We ran r²SCAN+D3(BJ) on a sheet of ReMoS₂Se₂ (space group Pm, #6) (1 layer) and found that its cleavage energy is 0.46 J/m².
We ran DFT-PBEsol on the (1 1 0) CrMo surface (space group Pm-3m, #221) (8.4 Å film) and found that its density of states within about 0.2 eV of the Fermi level is 1.141 states/eV per atom.
When the (1 0 0) ordered Zr₀.₅Ti₀.₅Sb surface (space group P2₁, #4) (11.0 Å film) is calculated with r²SCAN+SOC, the work function is 4.06 eV.
We ran HSEsol on the (100) surface of BaAg2BiAs (space group P4/nmm) (7.0 Å film) (remark: doubtful: it includes the strain energy of another functional's geometry) and found that its surface energy is 0.69 J/m².
When the (0 1 0) ordered WSi₁.₅Ge₀.₅ surface (space group Amm2, #38) (4.6 Å film) is calculated with MACE-MPA-0 (machine-learned potential), the surface energy is 1.65 J/m².
When AlInMg₃O₆ (space group R3m, #160) is calculated with HSEsol, the calculated widest gap near the Fermi level is 4.182 eV and the calculated gap between filled and empty levels is 4.182 eV.
When the (11-20) Zn₂Ca₂SrSi₂ surface (space group R-3m, #166) (4.2 Å film) is calculated with r²SCAN+SOC, the calculated band gap is 0.00 eV.
When Mo₂S₂SeTe (space group R3m, #160) is calculated with r²SCAN+rVV10, the energy of formation is -0.76 eV per atom.
When a neutral Y vacancy in YScIn2N4 (space group Cmmm) (32-atom cell) is calculated with DFT (r2SCAN), the mean outward shift of the defect site's first shell of neighbours is 0.136 Å and the largest shift of a host atom is 0.151 Å.
When an Y-for-Th substitution in Os₂Th (space group Fd-3m, #227) (25% Y) is calculated with DFT-PBEsol, the density of states within about 0.4 eV of the Fermi level is 0.918 states/eV per atom.
We ran OFR2 on a neutral vacant Sc site in Pd₂ScY (space group Fm-3m, #225) (32-atom cell, from the pure elements) (remark: doubtful: it includes the strain energy of another functional's geometry) and found that its defect formation energy is 1.65 eV.
When a neutral vacant N site (site 5 of 5) in V₂Zr₅C₂N₅ (space group P1, #1) (28-atom cell, from the pure elements) is calculated with DFT (LDA) (remark: doubtful: it includes the strain energy of another functional's geometry), the defect formation energy is 4.20 eV.
We ran DFT-PBEsol on a neutral Zr vacancy in Y2ZrInO (space group P4/mmm) (30-atom cell) and found that its density of states within about 0.4 eV of the Fermi level is 0.660 states/eV per atom.
We ran hybrid DFT (HSE06) on ordered HfTe₀.₂₅Se₀.₇₅ (space group C2, #5) (remark: doubtful: it includes the strain energy of another functional's geometry) and found that its energy of mixing from HfSe and HfTe in the I41md structure is 44.66 meV/atom.
When the (1 1 0) CsIF surface (space group I4/mmm, #139) (12.3 Å film) is calculated with PBEsol+D3, the electron affinity is 3.07 eV.
We ran HISS on Y3Ni2AuIn3 (space group P-62m) and found that its calculated band gap is 0.00 eV.
When neutral Pt on the Ca site in Al₆Pt₄Ca (space group P-6m2, #187) (66-atom cell, from the pure elements) is calculated with r²SCAN+SOC (remark: doubtful: it includes the strain energy of another functional's geometry), the defect formation energy is 3.62 eV.
We ran r²SCAN+rVV10 on a sheet of ordered HfS₁.₇₅Se₀.₂₅ (space group Cm, #8) (2 layers) and found that its hole mass (harmonic mean over directions) is 0.257 m_e.
When LaScAl4 (space group F-43m) is calculated with DFT (r2SCAN), the lattice constant a is 7.876 Å.
When a sheet of Ge₄SeSTe₂ is calculated with DFT (LDA) (remark: doubtful: it includes the strain energy of another functional's geometry), the energy of mixing from Ge2SeTe and Ge2STe as such sheets is -0.859 meV/atom.
When BaSeP₂O₈ (space group C2/m, #12) is calculated with DFT (r2SCAN) (remark: doubtful), the hole mass (harmonic mean over directions) is 2.587 m_e.
We ran SevenNet-0 (machine-learned potential) on Fe2NiGa (space group F-43m) and found that its lowest optical phonon at the zone centre (negative if imaginary) is 144.1 cm⁻¹.
We ran r²SCAN+D3(BJ) on the (1 0 0) Pd₂Nb surface (space group I4/mmm, #139) (6.7 Å film) and found that its work function is 4.35 eV.
We ran DFT-PBEsol on SrBaLi₂P₂ (space group C2/m, #12) and found that its volume is 23.0 Å³ per atom.